Compound  Space group  System  Functional  Remark  Electron affinity [eV]
CuAgGeSe$_3$  No. 9  (010) surface plane, 12.1 Å thin film  HISS  -  4.63
PbScIO$_6$  No. 149  (11$\bar{2}$0) surface plane, 5.4 Å thin film  HSE06 hybrid DFT  -  4.27
GaBNP  -  isolated sheet  optPBE-vdW  -  3.99
Ga3TeSeS  Cm  sheet, 1 layer  MS1  doubtful  3.54
TiCaF$_6$  No. 12  (100) surface plane, 8.2 Å thin film  r2SCAN meta-GGA  -  4.65
Hf3Ti2S10  C2/m  sheet, 1 layer  HISS  -  5.38
InAlPSb  Cc  (010) surface, 12.7 Å film  DFT (PBEsol)  -  4.12
Cd4ZnS4Te  R3m  (11-20) surface, 6.2 Å film  r2SCAN+D3(BJ)  -  3.81
BiTe$_2$Br$_4$  No. 2  isolated sheet, 1 monolayer  rVV10  -  5.68
K2SnBr4  C2/m  (001) surface, 15.7 Å film  DFT-LDA  -  3.19
Hf$_4$SSe$_6$Te  No. 8  isolated sheet, thickness of 2 layers  r2SCAN+D3(BJ)-ATM  -  4.93
Ga$_2$InBAs$_4$  No. 160  (11$\bar{2}$0) surface plane, 9.8 Å thin film  HSE06 hybrid DFT  -  3.99
ZnCd$_4$Te$_5$  No. 82  (100) surface plane, 20.2 Å thin film  r2SCAN meta-GGA  -  4.22
BaGeAs$_2$  No. 122  (110) surface plane, 13.2 Å thin film  r2SCAN meta-GGA  -  3.08
La2TaN3O  Immm  (100) surface, 5.9 Å film  HSE06 hybrid DFT  -  1.80
NbSe$_2$Cl$_2$  No. 2  isolated sheet, thickness of 2 layers  DFT-LDA  -  4.36